crystal; space group; case; theory; remark; result
cubic perovskite KMgF3; Pm-3m; +2.4% biaxial strain in the (001) plane; DFT-PBE; -; "strain energy 5.275 meV atom⁻¹; half-trace of the in-plane stress tensor (compression negative) 2.940 GPa"
ordered Ba0.75Sr0.25O; Pm-3m, #221; +3% [001] uniaxial strain; rigid-ion Morse (force field); -; "strain energy 6.773 meV atom⁻¹; σ (uniaxial, tension positive) 3.423 GPa"
FeCo2; R3m, #160; -3% equibiaxial strain in (10-10); EAM (force field); doubtful; "strain energy -60.61 meV atom⁻¹; half-trace of the in-plane stress tensor (compression negative) -8.119 GPa"
ordered W0.5Mo0.5S2; R3m, #160; -0.75% [1-100] uniaxial strain; PBE+D3(BJ); -; "strain energy 0.752 meV atom⁻¹; σ (uniaxial, tension positive) -1.734 GPa"
HfTi2VO8; P2; -0.8% biaxial strain in the (010) plane; MACE-MPA-0 (machine-learned potential); -; "strain energy 1.417 meV atom⁻¹; half-trace of the in-plane stress tensor (compression negative) -2.607 GPa"
ordered W0.75Mo0.25SSe; Pmm2, #25; -2% equibiaxial strain in (010); PET-OMat-S+D3(BJ) (machine-learned potential); -; "strain energy 11.65 meV atom⁻¹; half-trace of the in-plane stress tensor (compression negative) -5.179 GPa"
SnCdSe2; P4/mmm, #123; +2.4% [001] uniaxial strain, lateral dimensions fixed; MS2; -; "strain energy 4.849 meV atom⁻¹; σ (uniaxial, tension positive) 2.648 GPa"
Ta2AsP; Imm2; +1.5% uniaxial strain along [010]; DFT-r2SCAN; -; "strain energy 2.577 meV atom⁻¹; σ (uniaxial, tension positive) 3.375 GPa"
ordered MoSSe0.25Te0.75; Cm, #8; -0.8% equibiaxial strain in (100); PBE+D3(BJ); -; "strain energy 1.890 meV atom⁻¹; half-trace of the in-plane stress tensor (compression negative) -1.780 GPa"
ordered InP0.5As0.5; Cm, #8; -2% [100] uniaxial strain; GFN1-xTB (tight binding); -; "strain energy 1.822 meV atom⁻¹; σ (uniaxial, tension positive) -1.067 GPa"
Zr2NbN3; P-3m1; -2% biaxial strain in the (0001) plane; PET-MAD-S 1.6 (machine-learned potential); -; "strain energy 8.444 meV atom⁻¹; half-trace of the in-plane stress tensor (compression negative) -5.525 GPa"
MoO2; -; nanosheet, in-plane strain: +1%, biaxial; DFT-PBE; -; "strain energy 4.563 meV atom⁻¹; average in-plane stress σ_2D (+ tensile, − compressive) 3.079 N/m"
ordered AlP0.5Sb0.5; R3m, #160; +0.5% equibiaxial strain in (0001); MACE-MPA-0 (machine-learned potential); -; "strain energy 0.502 meV atom⁻¹; half-trace of the in-plane stress tensor (compression negative) 0.649 GPa"
ordered ZnS0.5Se0.5; P-4m2, #115; +1% equibiaxial strain in (001); DFT-PBEsol; -; "strain energy 1.120 meV atom⁻¹; half-trace of the in-plane stress tensor (compression negative) 0.806 GPa"
BaSrBi; I4/mmm, #139; -1% equibiaxial strain in (001); SevenNet-0 (machine-learned potential); -; "strain energy 0.631 meV atom⁻¹; half-trace of the in-plane stress tensor (compression negative) -0.236 GPa"
ordered Sc0.25In0.25Al0.5N; I-4, #82; -1% equibiaxial strain in (001); MACE-MPA-0 (machine-learned potential); -; "strain energy 1.333 meV atom⁻¹; half-trace of the in-plane stress tensor (compression negative) -1.740 GPa"